Simulation summary

According to PBEsol on HSE06 geometries, the C–Cu complex (C_{O}–Cu_{i}) in quartz (SiO2) (P3221) (charge +2, spin 1/2, about C1 symmetry, nucleus: O with 2 Si at 1.68 to 1.69 Å and 1 Cu at 1.86 Å, 2.54 Å from the atom with the most spin) (remark: may be spin-contaminated) has an isotropic ¹⁷O hyperfine constant A_iso of 4.70 MHz, an electron–nuclear dipolar coupling constant T for ¹⁷O (A∥ = A_iso + 2T) of 2.20 MHz, a ¹⁷O CQ of 5.84 MHz and an atomic spin population (Voronoi partitioning) of 0.001 electrons.
According to DD-PBE0 on HSE06 geometries, the N–Cu complex (N_{O}–Cu_{i}) in α-Al2O3 (R-3c) (charge -1, spin 1/2, about C1 symmetry, nucleus: O with 4 Al at 1.81 to 2.08 Å and 1 Cu at 2.29 Å, 2.08 Å from the atom with the most spin) (remark: this charge is never the stable one) has an isotropic ¹⁷O hyperfine constant A_iso of -151 MHz, an electron–nuclear dipolar coupling constant T for ¹⁷O (A∥ = A_iso + 2T) of -13.9 MHz, a ¹⁷O CQ of 2.57 MHz and an atomic spin population (Voronoi partitioning) of 0.096 electrons.
According to PBEsol on HSE06 geometries, the C–Mg complex (C_{O}–Mg_{Zr}) in monoclinic ZrO2 (P21/c) (charge -1, spin 1/2, on the O site with 3 Zr at a mean 2.09 Å, about C1 symmetry, nucleus: O with 4 Zr at 2.05 to 2.28 Å, 2.59 Å from the atom with the most spin) (remark: this charge is never the stable one) has an isotropic ¹⁷O hyperfine constant A_iso of -11.4 MHz, an electron–nuclear dipolar coupling constant T for ¹⁷O (A∥ = A_iso + 2T) of -3.33 MHz, a ¹⁷O CQ of -1.03 MHz and an atomic spin population (Voronoi partitioning) of 0.023 electrons.
According to r²SCAN on HSE06 geometries, the Nb–Sc complex (Nb_{Hf}–Sc_{Hf}) in monoclinic HfO2 (P21/c) (charge -1, spin 1/2, about C1 symmetry, nucleus: O with 3 Hf at 2.15 to 2.26 Å and 1 Nb at 2.17 Å, 2.17 Å from the atom with the most spin) (remark: in a test radical the isotropic part was over 25% off the all-electron value) has an isotropic ¹⁷O hyperfine constant A_iso of -1.93 MHz and an electron–nuclear dipolar coupling constant T for ¹⁷O (A∥ = A_iso + 2T) of -3.91 MHz.
According to DD-PBE0 on HSE06 geometries, the F–N complex (F_{O}–N_{O}) in rutile GeO2 (P42/mnm) (charge +1, spin 1/2, about C2v symmetry, nucleus: O with 3 Ge at 1.88 to 1.91 Å, 3.18 Å from the atom with the most spin, mean of 2 alike) has an isotropic ¹⁷O hyperfine constant A_iso of 0.45 MHz, an electron–nuclear dipolar coupling constant T for ¹⁷O (A∥ = A_iso + 2T) of -0.73 MHz, a ¹⁷O CQ of 7.90 MHz and an atomic spin population (Voronoi partitioning) of 0.003 electrons.
According to DD-PBE0 on HSE06 geometries, Ca on Ga's site next to Fe on Ga's site in β-Ga2O3 (C2/m) (charge -1, spin 5/2, on the Ga site with 6 O at a mean 2.00 Å and the Ga site with 6 O at a mean 2.00 Å, about C1 symmetry, nucleus: O with 3 Ga at 1.85 to 2.11 Å and 1 Fe at 2.08 Å, 2.08 Å from the atom with the most spin) has an isotropic ¹⁷O hyperfine constant A_iso of -9.73 MHz, an electron–nuclear dipolar coupling constant T for ¹⁷O (A∥ = A_iso + 2T) of -2.93 MHz, a ¹⁷O CQ of -2.87 MHz and an atomic spin population (Voronoi partitioning) of 0.079 electrons.
At the PBEsol on HSE06 geometries level, Cr substituting for La (Cr_{La}) in hexagonal La2O3 (charge -2, spin 5/2, about C1 symmetry, nucleus: O with 5 La at 2.42 to 2.80 Å, 3.0 Å from the atom with the most spin) (remark: this charge is never the stable one; the ground state is unsure) shows an isotropic ¹⁷O hyperfine constant A_iso of -5.03 MHz, an electron–nuclear dipolar coupling constant T for ¹⁷O (A∥ = A_iso + 2T) of -1.32 MHz, a ¹⁷O CQ of 0.72 MHz and an atomic spin population (Voronoi partitioning) of 0.065 electrons.
At the DD-PBE0 on HSE06 geometries level, Rh substituting for Zn (Rh_{Zn}) in wurtzite ZnO (charge +1, spin 1, about C3v symmetry, nucleus: O with 4 Zn at 1.96 to 1.98 Å, 4.97 Å from the atom with the most spin, mean of 6 alike) shows an isotropic ¹⁷O hyperfine constant A_iso of -1.49 MHz, an electron–nuclear dipolar coupling constant T for ¹⁷O (A∥ = A_iso + 2T) of -0.46 MHz, a ¹⁷O CQ of -0.26 MHz and an atomic spin population (Voronoi partitioning) of 0.004 electrons.
At the DD-PBE0 on HSE06 geometries level, Co substituting for Sn (Co_{Sn}) in tetragonal rutile SnO2 (charge -1, spin 2, about D2h symmetry, nucleus: O with 1 Co at 2.01 Å and 2 Sn at 2.05 Å, 2.01 Å from the atom with the most spin, mean of 2 alike) shows an isotropic ¹⁷O hyperfine constant A_iso of -18.4 MHz, an electron–nuclear dipolar coupling constant T for ¹⁷O (A∥ = A_iso + 2T) of -3.33 MHz, a ¹⁷O CQ of 6.34 MHz and an atomic spin population (Voronoi partitioning) of 0.122 electrons.
At the r²SCAN on HSE06 geometries level, the Li–Mg complex (Li_{Zn}–Mg_{Zn}) in monoclinic ZnGaInO4 (P2/m) (Ga and Zn ordered in rows, charge 0, spin 1/2, about C1 symmetry, nucleus: O with 2 Ga at 1.86 to 2.11 Å and 2 Zn at 2.03 to 2.04 Å, 2.65 Å from the atom with the most spin) (remark: in a test radical the isotropic part was over 25% off the all-electron value) shows an isotropic ¹⁷O hyperfine constant A_iso of -6.21 MHz and an electron–nuclear dipolar coupling constant T for ¹⁷O (A∥ = A_iso + 2T) of -11.5 MHz.
At the r²SCAN on HSE06 geometries level, the F–N complex (F_{O}–N_{O}) in anatase (TiO2) (charge +1, spin 1/2, about Cs symmetry, nucleus: O with 3 Ti at 1.91 to 2.00 Å, 2.75 Å from the atom with the most spin, mean of 2 alike) (remark: this charge is never the stable one; in a test radical the isotropic part was over 25% off the all-electron value) shows an isotropic ¹⁷O hyperfine constant A_iso of -13.4 MHz and an electron–nuclear dipolar coupling constant T for ¹⁷O (A∥ = A_iso + 2T) of -6.60 MHz.
At the DD-PBE0 on HSE06 geometries level, the W–vacancy complex (W_{Hf}–V_{O}) in ZrHfO4 (Pc) (polar orthorhombic phase, Hf and Zr in alternate (001) planes, charge +3, spin 1/2, on the O site with 2 Hf and 2 Zr at a mean 2.19 Å, about C1 symmetry, nucleus: O with 1 W at 1.81 Å, 1 Hf at 2.38 Å and 1 Zr at 2.40 Å, 1.81 Å from the atom with the most spin) shows an isotropic ¹⁷O hyperfine constant A_iso of 3.47 MHz, an electron–nuclear dipolar coupling constant T for ¹⁷O (A∥ = A_iso + 2T) of -2.14 MHz and an atomic spin population (Voronoi partitioning) of -0.008 electrons.